Simulation summary

Calculations on Cd3MgTe4 (#121) with r2SCAN yield a Fröhlich binding energy for holes of 20 meV and a Fröhlich polaron binding energy Ep (electron) of 9 meV.
With r2SCAN, we obtain for ZnAl2GeN4 (I-42m) a Fröhlich binding energy for holes of 127 meV and a Fröhlich polaron binding energy Ep (electron) of 57 meV.
Calculations on SrAl2O4 (P21) with r2SCAN yield a Fröhlich binding energy for holes of 471 meV and a Fröhlich polaron binding energy Ep (electron) of 146 meV.
Calculations on Ba4O12TiZr3 (#107) with r2SCAN yield a Fröhlich binding energy for holes of 299 meV and a Fröhlich polaron binding energy Ep (electron) of 195 meV.
Calculations on CaMg5S6 (#12) with r2SCAN yield a Fröhlich binding energy for holes of 116 meV and a Fröhlich polaron binding energy Ep (electron) of 75 meV.
Calculations on Cu2Se3Si (#9) with r2SCAN yield a Fröhlich binding energy for holes of 8 meV and a Fröhlich polaron binding energy Ep (electron) of 4 meV.
Calculations on Ga3InO6 (#8) with r2SCAN yield a Fröhlich binding energy for holes of 310 meV and a Fröhlich polaron binding energy Ep (electron) of 83 meV.
With r2SCAN, we obtain for SnO (Pmn21) a Fröhlich binding energy for holes of 66 meV and a Fröhlich polaron binding energy Ep (electron) of 41 meV.
With r2SCAN, we obtain for antiperovskite BiCa3N (#221) a Fröhlich binding energy for holes of 22 meV and a Fröhlich polaron binding energy Ep (electron) of 23 meV.
Calculations on stannite BeCu2S4Sn with r2SCAN yield a Fröhlich binding energy for holes of 15 meV and a Fröhlich polaron binding energy Ep (electron) of 8 meV.
Calculations on C3N6Y2 (#12) with r2SCAN yield a Fröhlich binding energy for holes of 222 meV and a Fröhlich polaron binding energy Ep (electron) of 162 meV.
With r2SCAN, we obtain for Sr2GeO4 (P21/c) a Fröhlich polaron binding energy Ep (electron) of 125 meV.
With r2SCAN, we obtain for β-Ca2O4Si (#14) a Fröhlich binding energy for holes of 735 meV and a Fröhlich polaron binding energy Ep (electron) of 164 meV.
With r2SCAN, we obtain for LN-type O3SnZn a Fröhlich binding energy for holes of 290 meV and a Fröhlich polaron binding energy Ep (electron) of 74 meV.
Calculations on Ag2AlInTe4 (#82) with r2SCAN yield a Fröhlich binding energy for holes of 9 meV and a Fröhlich polaron binding energy Ep (electron) of 5 meV.
Calculations on MgO3Zn2 (#9) with r2SCAN yield a Fröhlich binding energy for holes of 236 meV and a Fröhlich polaron binding energy Ep (electron) of 72 meV.